| Formula | Case | Functional | Remark | ω_harm [cm^-1] | Harmonic wavenumber after deuteration (H → D) [cm^-1] |
|---|---|---|---|---|---|
| hydroxylated (101) face of α-cristobalite SiO2 with 4.9 OH nm⁻² present as single silanols | band of the Si-O stretch of OH bonded to Hf and Si (one mode per cell) at the reacting site after the step O-HfI3* + H2S → O-HfI2(SH)* + HI (earlier: HfI4 binds at O-H and loses I as HI), 1.6 nm² per periodic cell | r²SCAN+rVV10 | such values missed their lab check in r2SCAN+rVV10; the product may have lower forms | 812 | 791 |